{"formula": "gas-phase dissociation AlH(SiMe3)⁻ → Al(SiMe3) + H⁻", "xc": "ωB97M-V//ωB97X-D3(BJ)", "remark": "not checked against measurements", "ΔE_diss(0 K) [eV]": 2.74}
{"formula": "hydroxyl-covered monoclinic HfO2(-111) with OH densities of 2.3 nm⁻² (terminal) and 2.3 nm⁻² (bridging)", "case": "C atom (bonded to 2 C and Si) of intact adsorbed SiPh(OMe)3, adsorbed at a surface density of 0.76 × 10¹⁴ per cm²", "xc": "HSE06 ΔSCF on r2SCAN+rVV10 geometries", "remark": "not checked against measurements", "core-level C 1s binding-energy shift (relative to C bonded to 2 C and Si in gaseous SiPh(OMe)3) [eV]": -0.87}
{"formula": "InGaZnO4 (amorphous, low density, 5.24 g/cm³)", "case": "O atom (bonded to 3 Ga; 3.22 Å from the defect) at interstitial H (charge -1; as a hydroxyl; nearest metals In at 2.6 Å, Zn at 2.6 Å, Ga at 3.0 Å, Ga at 3.0 Å and Ga at 3.1 Å)", "xc": "r²SCAN", "remark": "not checked against measurements; a learned potential made the glass; metals trap two of the electrons, and in HSE06 such forms are almost never as stable as charge +1; without the cell's charged background, about 0.2 eV higher per unit of positive charge; with the core hole its sign may differ", "initial-state chemical shift of the O 1s binding energy from its mean in the defect-free film [eV]": -0.16, "O 1s binding energy shift without final-state effects, relative to the same atom in the absence of the defect [eV]": -0.41}
{"formula": "gas-phase dissociation Mo(cod)(CO)2 → Mo(CO)2 + cod", "case": "cod: 1,5-cyclooctadiene", "xc": "ωB97M-V//ωB97X-D3(BJ)", "remark": "not checked against measurements; a ground state's spin is unsure", "bond cleavage energy at 0 K [eV]": 2.85}
{"formula": "amorphous In-Zn-O with In:Zn = 5:1", "case": "H atom (of a hydroxyl; nearest O at 0.966 and 2.24 Å; its O has Zn at 2.03 Å (which has 5 O), In at 2.15 Å (5 O), In at 2.30 Å (6 O)) at an O vacancy holding two H (charge +2; as one H on metal and a hydroxyl; the missing O was bonded to 4 In and 1 Zn; nearest metals Zn at 2.0 Å, In at 2.3 Å, In at 2.6 Å, In at 2.7 Å and In at 2.8 Å)", "xc": "r²SCAN", "remark": "such values missed their lab check, which had only other elements; a learned potential made the glass", "quadrupolar coupling C_Q(²H) [MHz]": 0.298, "asymmetry parameter η of the electric field gradient tensor": 0.01}
{"formula": "volume diffusion of Se in fcc Ag", "xc": "RPBE", "remark": "the same calculation in r2SCAN missed its lab check", "vacancy-mediated migration barrier of substitutional Se on Ag sites, as an Se–vacancy pair [eV]": 0.51}
{"formula": "α-cristobalite SiO2(101) with 4.9 single silanols per nm²", "case": "band of the umbrella of CH3 bonded to C (6 modes per cell) at the reacting site after the step O-H* + Mo(NtBu)2(NMe2)2 → O-Mo(NtBu)2(NMe2)* + HNMe2, 1.6 nm² cell", "xc": "r2SCAN+rVV10", "remark": "such values missed their lab check in r2SCAN+rVV10; the product may have lower forms", "ω_harm (intensity-weighted mean) [cm⁻¹]": 1372, "harmonic wavenumber after deuteration (H → D) [cm⁻¹]": 1040}
{"formula": "Mo (molybdenum)", "sg": "Im-3m, No. 229", "case": "under uniaxial tension along [111], all other stress components relaxed", "xc": "r²SCAN", "lowest phonon frequency at 15% tensile strain (small-supercell wavevectors, translational modes excluded, negative if imaginary) [THz]": 2.14, "lowest phonon frequency at 20% tensile strain (small-supercell wavevectors, translational modes excluded, negative if imaginary) [THz]": 1.66}
{"formula": "TiF4(a) → TiF3(a) + F(a) on the Al-terminated (110) face of Al3Ti", "xc": "optB88-vdW//rev-vdW-DF2", "remark": "this method puts whole depositions too far uphill", "reaction energy with each species adsorbed separately [eV]": 0.85}
{"formula": "non-crystalline Ga2O3", "case": "Ga atom (bonded to 5 O; 3.48 Å from the defect) at an O vacancy holding one H (charge -1; as H on metal; the missing O was bonded to 3 Ga; nearest metals Ga at 1.1 Å, Ga at 1.6 Å, Ga at 2.5 Å, Ga at 3.1 Å and Ga at 3.4 Å)", "xc": "LAK on r2SCAN geometries", "remark": "such values missed their lab check; a learned potential made the glass; metals trap two of the electrons, and in HSE06 such forms are almost never as stable as charge +1", "nuclear quadrupole coupling constant C_Q of ⁷¹Ga [MHz]": 13.9}
{"formula": "aqueous SiH(OH)-Si on an edge of a ten-atom cage cut from silicon and capped with H, as on a (100) face", "case": "bond at the dash intact, prior to any attack", "xc": "ωB97M-V/SMD//B3LYP-D4", "WBI of the Si–Si bond to the leaving group": 0.94, "IAO-derived charge of the silicon center [e]": 0.74, "partial charge on the leaving silicon from intrinsic atomic orbital analysis [e]": -0.02, "energy of the highest occupied molecular orbital [eV]": -9.195, "LUMO level (possibly a diffuse orbital) [eV]": 0.374}
{"formula": "AlMe3 adsorbed on bare rutile SnO2(110)", "case": "adsorbed without dissociation, 0.78/nm²", "xc": "rev-vdW-DF2//r2SCAN+rVV10", "remark": "not checked against measurements; the gap nearly closes, so it's sensitive to the cell and method; depends on the slab's thickness; counts from the monomer, though the vapour can be largely dimers; at best metastable, as a reacted form is lower in r2SCAN+rVV10", "E_ads (negative for stable adsorption) [eV]": -1.62}
{"formula": "chromium-doped wurtzite AlN (4.17% of cation sites)", "case": "zero stress, one Al46Cr2N48 SQS supercell, best unconstrained minimum-energy path found for switching 48 f.u.", "xc": "DFT-LDA", "remark": "not checked against measurements", "energy barrier for polarization reversal [meV per formula unit]": 96.8}
{"formula": "ordered Hf0.5Zr0.5O2", "sg": "Cmmm, No. 65", "case": "point defect Cr_Hf", "xc": "DD-RSH-CAM", "remark": "less sure for a partly filled d or f shell; this method missed its lab check", "(+2/−1) transition level above the valence band [eV]": 1.48, "(+2/−1) transition level below the conduction band [eV]": 4.97, "(−1/−2) double acceptor level above the valence band [eV]": 4.94, "(−1/−2) double acceptor level below the conduction band [eV]": 1.51}
{"formula": "amorphous 10:1:1 indium-gallium-zinc oxide", "case": "O atom (bonded to 3 In and 1 Zn; 3.09 Å from the defect) at interstitial H (charge -1; as a hydroxyl; nearest metals In at 2.6 Å, Ga at 2.7 Å, In at 2.7 Å, In at 2.7 Å and In at 2.8 Å)", "xc": "r²SCAN", "remark": "such values missed their lab check; a learned potential made the glass; it may ionize in a larger cell; metals trap two of the electrons, and in HSE06 such forms are almost never as stable as charge +1", "¹⁷O quadrupole coupling C_Q (eQV_zz/h) [MHz]": 4.64, "asymmetry parameter η of the electric field gradient tensor": 0.44}
{"formula": "W (wolfram)", "sg": "Im-3m, No. 229", "case": "one phosphorus atom captured by a single vacancy, nearest neighbors of P: 14 W", "xc": "PBEsol on rescaled r2SCAN geometries", "remark": "not checked against measurements", "vacancy trapping energy of interstitial phosphorus neglecting zero-point energy (positive when trapping is favorable) [eV]": 7.98, "energy released when the vacancy captures an interstitial P atom (positive if exothermic, with r²SCAN zero-point correction) [eV]": 8.05}
{"formula": "dissociation AlH2(Me-amd)* → AlH2* + Me-amd* on the Rh(111) surface", "case": "Me-amd: N,N'-dimethylacetamidinate", "xc": "harmonic transition-state theory on r2SCAN+rVV10//rev-vdW-DF2", "remark": "the same calculation in rev-vdW-DF2 missed its lab check on barriers; the slab's lower magnetic state isn't used", "log₁₀ of the surface reaction probability per collision from the gas phase at 300 °C": 0.0}
{"formula": "CH3CN adsorbed on the Ni/Si-terminated NiSi(111) surface", "xc": "detailed balance with unit sticking on RPBE//rev-vdW-DF2", "remark": "the same calculation in rev-vdW-DF2 missed its lab check on binding energies", "lg(k_des/s⁻¹) at T = 200 °C": 9.2, "lg(k_des/s⁻¹) at T = 300 °C": 10.7, "lg(k_des/s⁻¹) at T = 400 °C": 11.7}
{"formula": "Pt3Bi2Se2", "sg": "I213, No. 199", "case": "geometry optimized at the r²SCAN level", "xc": "r2SCAN + Boltzmann transport with a constant mean free path", "remark": "this method missed its lab check; the bands' parts of the mean Hall coefficient nearly cancel, so unequal scattering could change even its sign", "ordinary RH (295 K, B → 0) [×10⁻¹⁰ m³/C]": 1.99}
{"formula": "bridged organosilica glass (SiCOH) with 25% CH2 and 75% O bridges (simulated as Si32C16O48H32)", "case": "one H2 molecule, energetically preferred site in one glass model, centered 2.55 Å from the nearest atom of the unperturbed network, closest approach H–H at 2.56 Å", "xc": "PBE0-D3(BJ) on r2SCAN+rVV10 geometries", "remark": "not checked against measurements; the glass is a bond-switching model", "solution energy E_sol (gas-phase reference, negative = bound) [eV]": -0.14}
{"formula": "surface reaction SiBr2CH3_ads → CH3_ads + SiBr2_ads on C54 TiSi2(111), Si termination", "xc": "harmonic transition-state theory on RPBE//rev-vdW-DF2", "log10 of the forward rate constant in s⁻¹ at 200 °C": 3.7, "log10 of the forward rate constant in s⁻¹ at 300 °C": 5.3, "log10 of the forward rate constant in s⁻¹ at 400 °C": 6.4, "log10(k_rev/s⁻¹) at 300 °C, per site at unit coverages": 8.0}
{"formula": "aqueous Si(OH)3-NHSi(CH3)3 + H3PO4 reaction (Si–N cleavage, SiCN cluster model)", "case": "associative attack at 1 molar etchant, with 3 more water molecules included explicitly", "xc": "LC-ωPBE-D3(BJ)/SMD//B3LYP-D4", "remark": "this method missed its lab check; the change with temperature is unreliable; ωB97M-V's Si-N barriers are far below those from measured etch rates", "log10 of the pseudo-first-order Eyring rate constant per bond in s⁻¹ at 80 °C and 1 mol/L etchant": 8.1, "log10 of the pseudo-first-order Eyring rate constant per bond in s⁻¹ at 160 °C and 1 mol/L etchant": 6.8}
{"formula": "gas-phase reaction AlMe2(vinyl) → AlMe2 + vinyl", "xc": "CCSD(T)//PBE0-D3(BJ)", "remark": "not checked against measurements", "enthalpy of bond dissociation at 298 K [kJ/mol]": 383.7}
{"formula": "polar orthorhombic (Pca21) Hf0.5Zr0.5O2", "case": "(001) film at 0% biaxial strain, one quasi-random Hf16Zr16O64 cell, uniform polarization reversal with oxygen crossing the cation planes, through Pbcm", "xc": "GGA-PBEsol", "remark": "not checked against measurements", "energy barrier for polarization reversal [meV per formula unit]": 154.6, "spontaneous polarization Ps (half the switched charge along c) [μC/cm²]": 66.9}